DFT (r2SCAN) predicts that SnGe₃STe₂Se (P1) has an elastic Debye temperature θD of 205.5 K.